CuCrO2 (P63/mmc); r2SCAN+U and HSE06; static dielectric constant κ 8.4